Computed values

4H-SiC, Mn(Si), 4H polytype, quasi-cubic (k) Si site, charge -2, 5 unpaired electrons, no free-carrier scattering, 1e20 defects/cm³, averaged over directions; HSE06 (partly with r2SCAN force constants) + T-matrix and Boltzmann transport (remark: the same calculation in r2SCAN missed its lab check on dopants that give free carriers; the defect's scattering is probably a little low; leaves out scattering by the defect's spin or reorientation); lattice thermal conductivity at room temperature with defect scattering from force-constant changes only 290 W/mK
the reaction SiHOCH(CH2N(CH3)2)(CH3)* → SiOCH(CH2N(CH3)2)(CH3)* + H* on Ni-terminated δ-Ni2Si(100) (axes b < a < c); rev-vdW-DF2 (remark: not checked against measurements); Δ_rE for separately adsorbed species -0.08 eV
gas-phase negative ion formation via e⁻ + SiH2(NSi2H6) → SiH(NSi2H6)⁻ + H; PBE0-D3(BJ)//ωB97X-D3(BJ) (remark: not checked against measurements); thermodynamic threshold (T = 0 K) 1.45 eV
bare Ru(0001), Hf(NO3)4 adsorbed on a full inhibitor layer of (dimethylamino)trimethylsilane (bound by SiMe3(NMe2) → SiC5H14N* + ½ H2; 1.9 per nm²), less one molecule per cell,, 1.57 nm² cell; r2SCAN+rVV10 (remark: not checked against measurements); molecular adsorption energy, E(surface + molecule) − E(surface) − E(molecule) -2.58 eV
bare Mo(110), C atom (bonded to 3 C and Ru; one of 2 alike) of intact adsorbed tricarbonyl(2,3-dimethylbutadiene)ruthenium, coverage 0.89 per nm²; r2SCAN ΔSCF on r2SCAN+rVV10 geometries (remark: not checked against measurements; at best metastable, as a reacted form is lower); initial-state part of the C 1s shift (relative to C bonded to 3 C and Ru in gaseous Ru(dmbd)(CO)3, after adding the adsorbate-free surface's work function) 0.48 eV
monoclinic HfO2 in No. 14, Hf(i), net spin 0 μB at charge +4 and 1 μB at charge +3; DD-r2SCAN (remark: an unsure charge correction; the host also self-traps holes; such barriers missed their lab check, and real ones can be far lower); Marcus barrier for hole capture in charge state +3 2.21 eV
Cu in Fm-3m, Ta on Cu's site next to a vacancy of Cu, in the lowest form on its migration path; RPBE (remark: a rival form or path lies close; the same calculation in PBEsol missed its lab check); P_min, lowest principal value of the elastic dipole tensor P_ij (P > 0 for expansion) -0.3 eV; second-largest principal component of the elastic dipole tensor (positive if the defect expands the lattice) 2.1 eV; elastic dipole tensor, max. principal value (> 0 for expansion) 3.2 eV
amorphous Al2O3 with 7.2 OH per nm², reaction [C6H6N]* + WF6 → F* + [C6H6N]WF5 at a full inhibitor layer of aniline (bound by aniline + OH* → C6H6N* + H2O; 4.5 per nm²), less one molecule per cell,, 1.11 nm² cell, gas at 10 Pa; transition-state theory on optB88-vdW//r2SCAN+rVV10 (remark: not checked against measurements; from a constrained structure, not a true saddle; one patch of a glass that a learned potential made; the slab has a lower form; with estimated vibrations); Arrhenius activation energy referenced to the adsorbed state at 400 °C 1.40 eV; common logarithm of the forward reaction rate coefficient (per second, from the adsorbed state) at 400 °C 2.8; decadic logarithm of the reaction probability per incident molecule at 400 °C -9.6
substitutional defect Mo_Te in an unsupported 2H-MoTe2 sheet one monolayer thick; r2SCAN+rVV10 (remark: such values missed their lab check); (−/0) level relative to the valence band maximum 0.85 eV; (−/0) level's depth below the conduction band minimum 0.32 eV; (0/-1) transition level referenced to vacuum -4.22 eV; (2−/−) level relative to the valence band maximum 1.67 eV; (2−/−) level's depth below the conduction band minimum -0.50 eV; (-1/-2) transition level referenced to vacuum -3.40 eV
product complex for the gas-phase ligand-exchange reaction MoI4 + AlH(CH3)2 → MoHI3 + Al(CH3)2I, triplet; PW6B95-D3(BJ)//ωB97X-D3(BJ) (remark: not checked against measurements); H_rel (298 K, separated reactants as zero) -111.1 kJ/mol
amorphous In-Ga-Zn oxide (In:Ga:Zn = 4:2:3), In atom (bonded to 6 O; 2.65 Å from the defect) at an O vacancy (charge +2; the missing O was bonded to 2 In, 1 Ga and 1 Zn; nearest metals Zn at 2.0 Å, In at 2.2 Å, Ga at 2.3 Å, In at 2.6 Å and Zn at 3.1 Å); r2SCAN (remark: such values missed their lab check, which had only other elements; a learned potential made the glass); ¹¹⁵In C_Q 138 MHz; electric field gradient asymmetry parameter 0.27
a Si vacancy near the interface of SiO2 on the polar faces of 4H-SiC, 1.3 Å into the 4H-SiC from interface 2, the C face, (000-1), of 4H-SiC against SiO2, at a site bonded to 4 C; TASK (remark: one site in one model; one charge is only metastable; the defect moves or rebonds away from this site; the same calculation in HSE06 missed its lab check); Fermi level above the 4H-SiC VBM at which charge states -1 and -2 have equal formation energy 3.25 eV
dissociation of adsorbed CH3CH2CH2 into adsorbed CH3CHCH2 and H on Ir(111); RPBE//rev-vdW-DF2; intrinsic activation energy of the surface step, from the adsorbed reactant 0.48 eV
an extra Al atom in amorphous Ga2O3, charge +1, mean over cells; HSE06 on r2SCAN geometries (remark: not checked against measurements; a learned potential made the glass; charge or spin leaves the guest in some cells; an electronic state is unsure; a lower path may be missing); migration energy barrier to a distance of 10 Å, referenced to the lowest site 3.66 eV
O-deficient, Ga-doped monoclinic ZrO2 (P21/c), 6.25% of cation sites holding Ga and 1.56% of O sites empty for charge neutrality, clamped to the polar phase's (001) plane at -3% biaxial strain, in its own lowest orientation, one quasi-random Zr30Ga2O63 cell; r2SCAN (remark: not checked against measurements); mean static relative permittivity at constant strain 19.1; static ε^S_33 in the film frame, long axis along the normal and twofold axis in the plane 16.4; tr(ε_∞)/3 4.82; lowest principal low-frequency permittivity at constant strain, electronic plus ionic 15.9; intermediate principal value of the clamped static dielectric tensor 20.1; largest principal static ε_r at constant strain 21.3
C in Fd-3m, B on C's site next to a vacancy of C, in the lowest form on its migration path; r2SCAN (remark: this method missed its lab check); lowest principal value of the elastic dipole tensor for q = -1, E_F = E_VBM (positive = expansive) -8.1 eV; intermediate principal double-force moment of the defect (elastic dipole, positive = expansive), charge -1, Fermi level at the top of the valence band 9.3 eV; highest elastic dipole principal value for the defect with charge -1, Fermi level at the top of the valence band (expansion positive) 9.3 eV
gas-phase reaction V(NtBu)(OEt)3 → V(NtBu)(OEt)2 + OEt; a collision-limit estimate on r2SCAN-D4//PBE0-D3(BJ) (remark: not checked against measurements); log10 of an upper bound on the high-pressure rate constant in s⁻¹ at 200 °C -18.3; log10 of an upper bound on the high-pressure rate constant in s⁻¹ at 300 °C -11.3; log10 of an upper bound on the high-pressure rate constant in s⁻¹ at 400 °C -6.4
CH3CH* → CH3C* + H* on the Sc/Si-terminated ScSi(010) surface (lattice constants c < a < b); r2SCAN+rVV10//rev-vdW-DF2 (remark: not checked against measurements); Δ_rE for separately adsorbed species -0.35 eV
beta-Si3N4 in P63/m, Mg on Si's site next to a vacancy of N, charge 0, spin 1/2, on the N site with 3 Si at a mean 1.73 Å, about Cs symmetry, nucleus: Si with 3 N at 1.69 Å, 3.42 Å from the atom with the most spin; r2SCAN on HSE06 geometries (remark: this charge is never the stable one; the isotropic part lacks core polarization); A_iso(²⁹Si) -150 MHz; silicon-29 dipolar hyperfine coupling constant (A∥ − A_iso)/2 -19.1 MHz
Si(100)-2×1:H, with a single H on every dimer atom, reaction Si-H* + SiH3(NSi2H6) → Si-SiH3* + disilazane, 1.18 nm² cell; ωB97M-V//r2SCAN+rVV10 with a CCSD(T) cluster correction (remark: not checked against measurements); ΔE, separated reactants → adsorbed products -0.07 eV; reaction energy to the fully separated products, referenced to the separated reactants 0.28 eV; by-product desorption energy 0.35 eV
bare NiAl(110), etch step ClF3(g) → ClF (on 1 Al) + F (on 1 Al) + F (on 2 Al) (ClF3 breaking its Cl-F bond), 0.92 nm² cell; r2SCAN+rVV10 (remark: not checked against measurements; no saddle was found); reaction barrier with respect to the path's starting point 0.00 eV
one Sb atom on a substrate-free 1T-ZrS2 single layer with an isolated S vacancy in the upper atomic plane of S, where it lands from below; r2SCAN+rVV10 (remark: the spin state depends on the k-mesh); Hirshfeld atomic spin moment, Sb 0.01 Bohr magnetons; net spin moment 1 Bohr magnetons
hexafluorobutadiene adsorbed on Si0.5Ge0.5(100)-(2×1), with one H on each dimer atom, coverage 0.82 per nm², intact; RPBE-D3//r2SCAN+rVV10 (remark: not checked against measurements; one random arrangement of the alloy; at best metastable, as a reacted form is lower in r2SCAN+rVV10); adsorption energy E_ads (negative = exothermic) -0.23 eV
Ti(N(CH3)2)3(SiH3) + HN(CH3)2 product channel of the gas-phase Ti(N(CH3)2)4 + SiH4 reaction; ωB97X-D3(BJ); bond length r(Ti–N) (reactant 1, reacting bond) 1.90 Å; Mayer bond order of the reacting Ti-N bond in the first reactant 0.96; Ti Hirshfeld charge (first reactant) 0.51 e; H–Si bond length (reacting bond, second reactant) 1.48 Å; H–Si Mayer bond order in the second reactant (reacting bond) 0.96
low-density amorphous InGaZnO4 (4.75 g/cm³), Zn atom (neighbours O at 1.89, 1.93, 2.03 and 2.04 Å; nearest metal In at 2.90 Å; 4.15 Å from the defect) at interstitial H (charge 0; as H on metal; nearest metals In at 2.3 Å, In at 2.5 Å, In at 2.6 Å, Ga at 2.7 Å and In at 2.8 Å); HSE06 on r2SCAN geometries (remark: a learned potential made the glass; the structure isn't a minimum in HSE06; the isotropic part lacks core polarization; this form is never the stable one in HSE06); isotropic ⁶⁷Zn hyperfine coupling constant 14.5 MHz; zinc-67 principal hyperfine parameter A of smallest magnitude 13.0 MHz; intermediate-magnitude ⁶⁷Zn A-tensor principal component 13.3 MHz; largest-magnitude principal value of the ⁶⁷Zn hyperfine tensor 17.3 MHz
dehydrated a-SiO2 (strained, exposed Si sites, 1.4 free OH nm⁻²), O atom (in C5H7O2; bonded to C, and to Si of the surface; O-C 1.27 Å, O-surface Si 1.92 Å) of reacted acetylacetone (enol) (split into C5H7O2 (on Si) and H (on O)), coverage 0.69 per nm²; r2SCAN+rVV10 (remark: one small patch, and a learned potential made the glass; the surface is metastable, as it has a lower form; other products may be lower); vertical distance above the highest heavy atom of the adsorbate-free surface -1.0 Å
ZrHfO4 in No. 7, W(Hf), an ordered alloy, in its lowest form at each charge; DD-r2SCAN (remark: not checked against measurements); trace of the relaxation volume tensor for q = +1, E_F at the VBM -4.5 Å^3; charge-state +1 relaxation volume, Fermi level pinned to the conduction band edge -2.3 Å^3
RuHfP in No. 189, averaged over orientations, single crystal with fully diffuse surfaces; RPBE + a Boltzmann size-effect model (remark: not checked against measurements; its bulk resistivity comes from a calculation that missed its lab check; the phonons aren't converged; the lattice has imaginary phonons at 295 K in one or more functionals; the mean free path is too short for Boltzmann transport to be reliable); film resistivity ρ at t = 5 nm, T = 295 K 529 μΩ·cm; film resistivity ρ at t = 10 nm, T = 295 K 514 μΩ·cm; film resistivity ρ at t = 20 nm, T = 295 K 506 μΩ·cm; film resistivity ρ at t = 50 nm, T = 295 K 502 μΩ·cm
atomic F adsorbed on bare hexagonal La2O3(0001), coverage 0.83 per nm²; r2SCAN+rVV10; min. d(F–La), adsorbate F to surface La 2.39 Å
AlN(10-10), with one NH2 on each top Al and one H on each top N, after adsorbing 4.3 HCl per nm², 0.93 nm² cell; r2SCAN+rVV10; valence band maximum of the slab's upper half relative to vacuum -7.55 eV; conduction band edge of the slab's upper half on the absolute (vacuum) scale -3.44 eV
a Si dangling bond (backed by three Si) with added H near the interface of Al2O3 on Si(001), 0.9 Å into the Si from interface 1, the upper (001) face of Si against Al2O3; r2SCAN (remark: one site in one model; a lower structure may be missing; the same calculation in HSE06 missed its lab check); E(products) − E(reactants) for passivation by atom exchange with molecular H2, with ε_F at silicon midgap -0.82 eV
gaseous Mo(NtBu)2Me2, name: bis(tert-butylimido)dimethylmolybdenum; ωB97M-V without VV10//ωB97X-D3(BJ) (remark: not checked against measurements); rotationally averaged electronic polarisability in the static limit 28.7 Å^3